DFT results

Within r²SCAN's bands fitted to HSE06's (with spin-orbit coupling), wolframite-type WMgO4 (#13) is found to have a band gap of the bands used, in HSE06 with spin-orbit coupling of 4.85 eV. Al2GaN3 (#8) was studied in fully quasi-harmonic phonons in HSE06 (with r²SCAN's k-mesh correction), where its mean linear thermal expansion at 300 K in the full quasi-harmonic approximation by HSE06 equals 3.2 10⁻⁶/K. InRh2As (#14) was studied in r²SCAN+rVV10, where its net moment equals 0.00 μB/atom. Within r²SCAN, Pt3Sc2Si2 (#55) is found to have a shear modulus of 98 GPa and a Young's modulus of 249 GPa.